DFT results

the reaction MoCl4* → MoCl3* + Cl* on Mo(110) precovered with 6.2 O per nm², 1.12 nm² cell by harmonic transition-state theory on RPBE//rev-vdW-DF2 (remark: the layer rearranges into a higher form than its reference, and a lower one may exist; may be too fast, as any rise to the separated fragments isn't counted) => log10 of the unblocked reaction probability per gas-surface encounter at 300 °C (no blocking by the layer) 0.0
reaction Ru(PhEt)(chd)* → Ru(cyclo[CH2CHCHCHCHCH])(PhEt)* + H* on Ru(0001) precovered with 3.8 NH per nm², 1.59 nm² cell, PhEt: ethylbenzene, chd: 1,3-cyclohexadiene by harmonic transition-state theory on RPBE//rev-vdW-DF2 (remark: any barrier to entering the layer is left out; may be too fast, as any rise to the separated fragments isn't counted) => log10 of the unblocked reaction probability per gas-surface encounter at 300 °C (no blocking by the layer) -18.9